Q: What does HSE06 hybrid DFT give for an added O atom (bonded to 4 Hf at 2.09 to 2.29 Å; 1.8 Å into the amorphous HfO2 from the interface) at interstitial O (charge 0; 1.8 Å into the amorphous HfO2 from the interface) in a stack of a-HfO2/a-SiO2 stack (remark: one small model of the interface; includes a wider rearrangement of the stack; atoms move off their sites)?
A: The oxygen partial atomic charge (IAO scheme, ground state) is -0.82 e.

Q: What does HSE06 hybrid DFT give for an O atom (bonded to 1 H at 0.97 Å, 1 Ga at 1.88 Å, 1 Zn at 1.96 Å and 1 In at 2.30 Å; bonded to the added H; 4.2 Å into the amorphous InGaZn4O7 from the interface) at C on O's site with added H (charge +7; 2.8 Å into the amorphous InGaZn4O7 from the interface) in a stack of a-Al2O3/a-InGaZn4O7 stack (remark: one small model of the interface; includes a wider rearrangement of the stack; an unsure alignment; atoms move off their sites)?
A: The oxygen partial atomic charge (IAO scheme, ground state) is -0.82 e.

Task: estimate the HSE06 hybrid DFT result for an O atom (bonded to 3 Al at 1.76 to 1.99 Å; 2.4 Å from the defect's centre; 5.1 Å into the amorphous Al2O3 from the interface) at an O vacancy (charge 0; 6.7 Å into the amorphous Al2O3 from the interface) in a stack of Al2O3 on Si(001) (remark: one small model of the interface; includes a wider rearrangement of the stack).
Answer: oxygen partial atomic charge (IAO scheme, ground state) -0.90 e

Task: estimate the HSE06 hybrid DFT result for an O atom (bonded to 2 Si at 1.62 to 1.69 Å with an angle of 154°; 2.2 Å from the defect's centre; 1.9 Å into the Si from the interface) at a Si vacancy (charge -1; spin moment 1 μB; 2.1 Å into the Si from the interface) in a stack of SiO2 on Si(001) with 1.5% biaxial tension (remark: one small model of the interface; atoms move off their sites).
Answer: oxygen partial atomic charge (IAO scheme, ground state) -0.90 e

Q: What does HSE06 hybrid DFT give for an O atom (bonded to 3 Zr at 2.02 to 2.28 Å; 4.1 Å from the defect's centre; 5.0 Å into the amorphous ZrO2 from the other interface) at interstitial H (charge -1; 5.2 Å into the amorphous ZrO2 from the interface) in a stack of amorphous ZrO2 on amorphous Al2O3 (remark: one small model of the interface; includes a wider rearrangement of the stack)?
A: The oxygen partial atomic charge (IAO scheme, ground state) is -0.79 e.

Task: estimate the HSE06 hybrid DFT result for an O atom (bonded to 1 Al at 1.78 Å, 1 Ga at 1.88 Å and 1 In at 2.23 Å; 2.0 Å from the defect's centre; 0.5 Å into the amorphous InGa3Zn2O8 from the interface) at an O vacancy (charge 0; 0.2 Å into the amorphous InGa3Zn2O8 from the interface) in a stack of amorphous Al2O3 on amorphous InGa3Zn2O8 (remark: one small model of the interface).
Answer: oxygen partial atomic charge (IAO scheme, ground state) -0.84 e

Q: What does HSE06 hybrid DFT give for an O atom (bonded to 2 Si at 1.67 to 1.71 Å with an angle of 121°; 2.6 Å from the defect's centre; 0.9 Å into the amorphous SiO2 from the Si/SiO2 interface at the channel's upper face) at an O vacancy (charge 0; 2.2 Å into the amorphous SiO2 from the SiO2/HfO2 interface nearest the channel's upper face) in a stack of HfO2/SiO2 (IL)/Si(110) (remark: one small model of the interface)?
A: The oxygen partial atomic charge (IAO scheme, ground state) is -0.89 e.

Q: What does HSE06 hybrid DFT give for an O atom (bonded to 2 Ge at 1.73 to 1.79 Å with an angle of 134°; 3.4 Å from the defect's centre; 0.6 Å into the amorphous GeO2 from the interface) at a Ge dangling bond (backed by three Ge) (charge -1; 0.5 Å into the Ge from the interface) in a stack of GeO2 on Ge(110) (remark: one small model of the interface)?
A: The oxygen partial atomic charge (IAO scheme, ground state) is -0.82 e.